DFT results

MnGaSe3 [C2/m]
functional: HSE06 hybrid DFT
calculated energy band gap of an isolated layer: 0.94 eV

NbS2 [P-6m2]
functional: HSE06 hybrid DFT
calculated energy band gap of an isolated layer: 0.69 eV

trigonal ZrSeS [P3m1]
functional: r2SCAN+rVV10
calculated energy band gap of an isolated layer: 1.05 eV
calculated minimum vertical band gap of the free-standing layer: 1.58 eV

rhombohedral ZrCl2 [R3m]
functional: HSE06 hybrid DFT
calculated energy band gap of an isolated layer: 1.57 eV

Ca4InN [Cmcm]
functional: r2SCAN+rVV10
calculated energy band gap of an isolated layer: 0.00 eV

rhombohedral Sb2Po2S [R-3m]
functional: HSE06 hybrid DFT
calculated energy band gap of an isolated layer: 0.79 eV

KInGe2Cl8 [P-1]
functional: r2SCAN+rVV10
calculated energy band gap of an isolated layer: 3.69 eV
calculated minimum vertical band gap of the free-standing layer: 3.70 eV

trigonal Ba5O4(OH)2 [P-3m1]
functional: r2SCAN+rVV10
calculated energy band gap of an isolated layer: 2.68 eV

rhombohedral ZrBr [R-3m]
functional: r2SCAN+rVV10
calculated energy band gap of an isolated layer: 0.00 eV

AlCrCl6 [C2]
functional: HSE06 hybrid DFT
calculated energy band gap of an isolated layer: 4.19 eV

WS2 [P-6m2]
functional: HSE06 hybrid DFT
calculated energy band gap of an isolated layer: 2.33 eV

Cr2Se2IBr [Pmm2]
functional: HSE06 hybrid DFT
calculated energy band gap of an isolated layer: 1.09 eV

monoclinic CuVO(SeO3)2 [P2_1/c]
functional: HSE06 hybrid DFT
calculated energy band gap of an isolated layer: 2.83 eV

monoclinic RbC4O3SF9 [P2_1/c]
functional: HSE06 hybrid DFT
calculated energy band gap of an isolated layer: 7.60 eV

trigonal Pb5Bi2Se2S6 [P-3m1]
functional: HSE06 hybrid DFT
calculated energy band gap of an isolated layer: 0.93 eV

ReTcS4 [P-1]
functional: HSE06 hybrid DFT
calculated energy band gap of an isolated layer: 1.91 eV